{"compound": "short-circuited metal-insulator-metal stack of Pt(110), monoclinic P21/c Hf0.5Zr0.5O2(001) and Pt(110)", "system": "8 cation planes thick, ordered alloy, clamped to the polar phase's lattice, twofold axis a along the polar phase's long axis, fcc Pt strained to fit the film, abrupt single-domain model, at the narrower of its two interfaces", "method": "r2SCAN+rVV10", "remark": "not checked against measurements; the electrode is strained by up to 5.7%; an electrode reconstructed", "areal number density of film Hf to electrode Pt contacts [per nm²]": 12.6, "d_min(Hf_film–Pt_electrode) [angstrom]": 2.79, "mean interfacial bond length between film Hf and electrode Pt [angstrom]": 3.21}